Computed values

Cd<sub>3</sub>SnPbSe<sub>5</sub> [R3m, no. 160]; WC (remark: doubtful: it includes the strain energy of another functional's geometry); energy of formation -0.53 eV per atom
Hf<sub>5</sub>Sb<sub>4</sub> [P6<sub>3</sub>/mcm, no. 193]; vdW-DF3-opt2; energy of formation -0.45 eV per atom
RuNi<sub>3</sub>Rh<sub>3</sub>Al [R3m, no. 160]; RPA@r2SCAN; energy of formation -0.09 eV per atom
TaRu<sub>2</sub>P<sub>2</sub> [P-3m1, no. 164]; DFT (PBEsol); energy of formation -0.60 eV per atom
CuIn<sub>2</sub>PtO<sub>6</sub> [R3, no. 146]; MACE-MPA-0 (machine-learned potential); energy of formation -1.15 eV per atom
Pb<sub>6</sub>SnO<sub>8</sub> [Fm-3m, no. 225]; PBEsol+D3(BJ); energy of formation -1.13 eV per atom
Ta7Pt6 [R-3m]; hybrid DFT (HSE06); energy of formation -0.62 eV per atom
CaIn<sub>4</sub>As<sub>2</sub> [C2/m, no. 12]; DFT (PBEsol); energy of formation -0.28 eV per atom
RhIn<sub>3</sub> [Pnma, no. 62]; DFT (PBEsol); energy of formation -0.31 eV per atom
TiNbN [P4/nmm, no. 129]; mBEEF; energy of formation -1.16 eV per atom
Ba<sub>2</sub>Pd<sub>6</sub>GaAs [R-3m, no. 166]; DFT (r2SCAN); energy of formation -0.72 eV per atom
Ca<sub>2</sub>Mg<sub>3</sub>Cu<sub>2</sub> [C2/m, no. 12]; DFT (PBEsol); energy of formation -0.11 eV per atom
TiWAs [P-62m, no. 189]; LAK; energy of formation -0.38 eV per atom
Mo3Ir [Pm-3n]; LAK (remark: doubtful: it includes the strain energy of another functional's geometry); energy of formation -0.10 eV per atom
InAl<sub>4</sub>AsPSb<sub>3</sub> [P1, no. 1], ordered P1 structure with 80% unlike-atom pairs; DFT-LDA (remark: doubtful: it includes the strain energy of another functional's geometry); energy of formation -0.25 eV per atom
SrRu2GeAs [Cm]; vdW-DF3-opt1 (remark: doubtful: it includes the strain energy of another functional's geometry); energy of formation -0.61 eV per atom
Ba<sub>2</sub>SrIn<sub>3</sub>Ge<sub>3</sub>H<sub>3</sub> [R3, no. 146]; DFT-LDA (remark: doubtful: it includes the strain energy of another functional's geometry); energy of formation -0.51 eV per atom
BaSrCd<sub>4</sub>O<sub>6</sub> [C2/m, no. 12]; SCAN+rVV10 (remark: doubtful: it includes the strain energy of another functional's geometry); energy of formation -1.80 eV per atom
AlZn<sub>2</sub>SbO<sub>6</sub> [R3, no. 146]; RPA@r2SCAN (remark: doubtful: it includes the strain energy of another functional's geometry); energy of formation -2.09 eV per atom
SrPbCl6 [R-3]; DFT (r2SCAN); energy of formation -1.51 eV per atom
TaIrCoCu [F-43m]; hybrid DFT (HSE06) (remark: doubtful: it includes the strain energy of another functional's geometry); energy of formation -0.19 eV per atom
NbMnNi<sub>2</sub> [I4/mmm, no. 139]; DFT (r2SCAN); energy of formation -0.17 eV per atom
HfMoCN [P3m1, no. 156]; RPA@r2SCAN; energy of formation -0.44 eV per atom
Ti2MnFeIr2Al2 [P-4m2]; MS0; energy of formation -0.87 eV per atom
AuPbBi [Fddd, no. 70]; hybrid DFT (HSE06) (remark: doubtful: it includes the strain energy of another functional's geometry); energy of formation -0.02 eV per atom
In<sub>3</sub>Al<sub>2</sub>BAs<sub>6</sub> [P3m1, no. 156]; optPBE-vdW; energy of formation -0.13 eV per atom
ScV<sub>2</sub>B<sub>6</sub> [P6/mmm, no. 191]; SevenNet-l3i5 (machine-learned potential); energy of formation -0.81 eV per atom
TiNbCo<sub>5</sub>Al [Pmm2, no. 25]; DFT-LDA; energy of formation -0.40 eV per atom
NbVO<sub>4</sub> [Pmn2<sub>1</sub>, no. 31]; TM (remark: doubtful: it includes the strain energy of another functional's geometry); energy of formation -2.48 eV per atom
Mo<sub>2</sub>Si [P-31m, no. 162]; LAK (remark: doubtful: it includes the strain energy of another functional's geometry); energy of formation 0.28 eV per atom
VSn<sub>4</sub>Te<sub>10</sub> [P-3m1, no. 164]; rVV10; energy of formation -0.10 eV per atom
Zr<sub>3</sub>CrN<sub>4</sub> [R-3m, no. 166]; DFT (PBEsol); energy of formation -1.60 eV per atom